First-principles data

| Crystal | Symmetry | System | measured | Functional | Result |
|---|---|---|---|---|---|
| (110) tetragonal AgGaTe2 surface | #122 | 4.4 Å slab | bulk AgGaTe2 (chalcopyrite, I-42d): band gap = 1.32 eV (direct) | HSE06@PBE | theoretical smallest direct gap 2.645 eV |
| orthorhombic Nb2WMoSe8 | #25 | neutral v_Nb center (site 2 of 2), 24-atom supercell, elemental reference states | - | r²SCAN+rVV10 | formation energy 4.47 eV |
| (010) monoclinic Ga3AlP2As2 surface | #8 | 8.0 Å slab | - | HSE06@PBE | theoretical band gap 1.86 eV |
| (010) orthorhombic GeSe2 surface | #43 | 22.1 Å slab | - | PW91 | ionization energy 5.78 eV |